DFT results

| formula | space group | theory | result |
|---|---|---|---|
| Cs3Ir2O6 | R-3 | hybrid DFT (HSE06) | maximum absolute local magnetic moment on Ir (atomic-sphere integration) 0.79 μB; maximum absolute local magnetic moment on O (atomic-sphere integration) 0.21 μB |
| La3Ir5Al6 | Pmmn | DFT (r2SCAN) | nearest-neighbour bond length d(Ir–Al) 2.52 angstrom; nearest-neighbour bond length d(La–Ir) 3.05 angstrom |
| titanium pyrophosphate (TiP2O7) | C2/c | r²SCAN+SOC | SOC-induced valence-band spin splitting 0.00 meV; spin-splitting parameter α of the valence band 0.00 eV Å; spin-orbit-induced spin splitting in the conduction band 0.00 meV; CB spin-splitting coefficient α 0.00 eV Å |
| NaLi2TaO4 | I-42m | DFT (r2SCAN) | convex hull distance ΔE_hull 69 meV atom⁻¹; E_coh per atom 5.52 eV atom⁻¹; mass per unit volume 4.92 g cm⁻³; SOC-corrected formation energy -2.578 eV atom⁻¹ |